DFT results

According to r2SCAN+rVV10, a neutral Ag vacancy in AgCrSe2 in R3m (Ag-rich) has a formation energy E$_{f}$ of 0.25 eV. According to r2SCAN+rVV10, TiTaO3F3 in Pnma has a magnetization M of 0.00 μ_B/atom. At the r2SCAN+rVV10 level, La$_{2}$SbTe in R-3m shows an E$_{surf}$ for the lowest-energy termination of the most easily formed face of 0.64 J m⁻² and a work function of the most stable termination of the lowest-energy surface of 3.01 eV. According to DFT (r2SCAN), Lu$_{2}$Ti$_{3}$O$_{7}$S$_{2}$ in Cmc2$_{1}$ has a self-trapping energy E$_{ST}$ for electrons of 0.02 eV and a self-trapped electron level depth of 0.52 eV.